Computed values

## (-111) face of monoclinic-phase HfO2 hydroxylated to 2.3 terminal and 2.3 bridging OH nm⁻² with 2.3 coadsorbed H2O nm⁻², Zr atom (in C8H26N4Zr; bonded to 4 N, and to O of the surface) of reacted Zr(NMe2)4 (turned into C8H26N4Zr (with H2 from the slab, on O)), coverage 0.76 per nm²
r2SCAN ΔSCF on r2SCAN+rVV10 geometries results
remark: its lab check passed, but had no case like this; its calibration, in a metal, may not carry over; other products may be lower; less sure for a transition metal in a compound
Zr 3d5/2 BE (vs. E_vac of the adsorbate-free surface, one-point calibration to experiment): 186.41 eV

## (101) surface of α-cristobalite SiO2 with 4.9 Q³ silanols/nm², band of the O-H stretch of OH bonded to Hf and Si (one mode per cell) at the reacting site after the step O-H* + Hf(NEt2)4 → O-Hf(NEt2)3* + HNEt2, 1.6 nm² cell
DFT-PBEsol results
remark: the product may have lower forms
average length of the stretching bonds: 0.979 Å